Task: estimate the r2SCAN, for the best-conducting or the mean polarisation result for PtAu2Al6 (space group P-3m1).
Answer: Epl of the lowest plasmon mode (best-conducting or average polarization) 2.55 eV

Q: What does r2SCAN give for Pt2ThS4 (space group I41/a)?
A: The density is 8.77 g/cm^3, the energy relative to the most stable decomposition products is 70 meV atom⁻¹ and the cohesive energy is 5.39 eV/atom.

Q: What does isotropic Eliashberg theory in r2SCAN give for N3Zr4 (space group I4/mmm)?
A: The isotropic Migdal–Eliashberg critical temperature is 7.6 K.

Task: estimate the r2SCAN result for Al9Rh4Sc11 (space group Cmmm).
Answer: formation energy per atom -0.71 eV/atom